First-principles data

trigonal NpO<sub>6</sub>SrTi (P-31c) by r2SCAN meta-GGA => d<sub>NN</sub>(Ti–O) 1.97 Å, d<sub>NN</sub>(Np–O) 2.06 Å, d<sub>NN</sub>(Sr–O) 2.55 Å
Mg3Pt2 (P-3m1) by r2SCAN meta-GGA => d<sub>NN</sub>(Mg–Pt) 2.68 Å